First-principles data

Compound & Space group & Functional & Result \\
\hline
tetragonal F₅MnRb₂ & No. 123 & r2SCAN+U & mean onsite force constant of the rubidium atoms 33 N/m; mean onsite force constant of the manganese atoms 435 N/m; mean onsite force constant of the fluorine atoms 103 N/m \\
AlB₆Cr₄ MAB phase & - & r2SCAN & mean onsite force constant of the chromium atoms 265 N/m; mean onsite force constant of the aluminum atoms 170 N/m; mean onsite force constant of the boron atoms 295 N/m \\
tetragonal AlBiNi₂Zr₂ & No. 122 & r2SCAN & mean onsite force constant of the zirconium atoms 176 N/m; mean onsite force constant of the nickel atoms 138 N/m; mean onsite force constant of the aluminum atoms 127 N/m; mean onsite force constant of the bismuth atoms 179 N/m \\
orthorhombic BPSe₄ & No. 23 & r2SCAN+rVV10 & mean onsite force constant of the boron atoms 208 N/m; mean onsite force constant of the phosphorus atoms 304 N/m; mean onsite force constant of the selenium atoms 151 N/m \\
Ta2C & Pbcn & r2SCAN & mean onsite force constant of the tantalum atoms 296 N/m; mean onsite force constant of the carbon atoms 296 N/m \\
Li4P2O7 & P-1 & r2SCAN & mean onsite force constant of the lithium atoms 79 N/m; mean onsite force constant of the phosphorus atoms 1045 N/m; mean onsite force constant of the oxygen atoms 364 N/m \\
lizardite-1T (H₄Mg₃O₉Si₂) & - & r2SCAN+rVV10 & mean onsite force constant of the magnesium atoms 207 N/m; mean onsite force constant of the hydrogen atoms 289 N/m; mean onsite force constant of the silicon atoms 738 N/m; mean onsite force constant of the oxygen atoms 383 N/m \\
rhombohedral AlCuP₂Se₆ & No. 146 & r2SCAN+rVV10 & mean onsite force constant of the copper atoms 80 N/m; mean onsite force constant of the aluminum atoms 108 N/m; mean onsite force constant of the phosphorus atoms 288 N/m; mean onsite force constant of the selenium atoms 132 N/m \\